Computed values

Q: What does DFT-PBEsol give for Pt2Cu2AsPS4 (Cm)?
A: The N(E) within ~0.2 eV of E$_F$ is 0.077 states/eV per atom.

Task: estimate the PBEsol+SOC result for AlCoCuNi (Pmmm, #47).
Answer: N(E) within ~0.2 eV of E$_F$ 0.757 states/eV per atom, maximum local spin moment 0.703 Bohr magnetons and magnitude of the largest atomic orbital magnetic moment 0.054 Bohr magnetons

Task: estimate the DFT (LDA) result for CuAl (Pnma, #62) (remark: doubtful).
Answer: N(E) within ~0.2 eV of E$_F$ 0.274 states/eV per atom

Q: What does DFT-PBEsol give for Zr4FeNi (P4/mmm)?
A: The N(E) within ~0.2 eV of E$_F$ is 1.112 states/eV per atom, the spin polarisation near the Fermi level is -0.87 %, the polycrystalline shear modulus in the Voigt-Reuss-Hill approximation is 41.53 GPa, the VRH-averaged elastic modulus E is 112.3 GPa, the elastic stiffness c11 is 202.1 GPa and the elastic stiffness c12 is 81.09 GPa.

Q: What does rev-vdW-DF2 give for RuIr$_2$Cu (P4/mmm, #123)?
A: The N(E) within ~0.2 eV of E$_F$ is 0.807 states/eV per atom and the Fermi velocity averaged over the Fermi surface is 4.850 10⁵ m/s.

Q: What does DFT-r2SCAN give for Y$_4$AsBiSb$_2$ (Cmmm, #65)?
A: The N(E) within ~0.2 eV of E$_F$ is 0.114 states/eV per atom.

Q: What does r²SCAN+rVV10 give for Zr$_2$Bi (I4/mmm, #139)?
A: The N(E) within ~0.2 eV of E$_F$ is 0.709 states/eV per atom.

Q: What does HSEsol give for W$_5$Ru$_3$ (P4/mmm, #123)?
A: The N(E) within ~0.2 eV of E$_F$ is 0.811 states/eV per atom.